Computed values

formula	symmetry	system	functional	remark	result
Na2TaNbO6	R3	-	DFT (PBE)	doubtful	harmonic average of the effective mass of holes over crystal directions 2.507 mₑ
monoclinic HfPtS2Se2	P2/m	-	DFT-LDA	-	harmonic average of the effective mass of holes over crystal directions 0.484 mₑ
trigonal HfSeS	P-3m1	+1.5% equibiaxial strain in (0001)	PBE+D3(BJ)	-	harmonic average of the effective mass of holes over crystal directions 0.270 mₑ; E_strain 4.788 meV per atom; average in-plane stress (tensile positive) 2.174 GPa
rhombohedral KLaO2	R-3m	+3.6% equibiaxial strain in (10-10)	PBEsol+D3(BJ)	-	harmonic average of the effective mass of holes over crystal directions 1.641 mₑ
SnCdO2	P4mm	at 6 GPa	PBE+D3(BJ)	doubtful: the gap is so narrow that the bands may be inverted	harmonic average of the effective mass of holes over crystal directions 0.426 mₑ
tetragonal Ca2HfSnO6	P4/mmm	-	rSCAN	doubtful	harmonic average of the effective mass of holes over crystal directions 1.390 mₑ
tetragonal Pb3ZrTi2O9	P4mm	+1% strain applied along the [001] axis	DFT-LDA	-	harmonic average of the effective mass of holes over crystal directions 0.479 mₑ
trigonal SnHfS4	P3m1	-	GLLB-SC	-	harmonic average of the effective mass of holes over crystal directions 1.046 mₑ
BaGeO3	Amm2	-	DFT (PBEsol)	-	harmonic average of the effective mass of holes over crystal directions 1.488 mₑ; arithmetic mean of the Voigt and Reuss shear moduli 31.85 GPa; polycrystalline Young's modulus (Hill) 83.40 GPa; polycrystalline Poisson's ratio ν (Hill average) 0.309; longitudinal sound velocity vl (polycrystalline) 4.331 km/s; isotropic aggregate VS 2.276 km/s
monoclinic HfSnO4	P21/m	-	DFT (PBEsol)	-	harmonic average of the effective mass of holes over crystal directions 1.847 mₑ
tetragonal Sr2SbF	P4/mmm	-	RPBE	-	harmonic average of the effective mass of holes over crystal directions 0.121 mₑ; arithmetic mean of the Voigt and Reuss shear moduli 24.50 GPa; polycrystalline Young's modulus (Hill) 60.27 GPa; elastic stiffness constant C11 70.60 GPa; elastic stiffness constant C12 33.94 GPa
orthorhombic Zn5S3SeTe	Imm2	-1.5% equibiaxial strain in (001)	WC	doubtful	harmonic average of the effective mass of holes over crystal directions 0.452 mₑ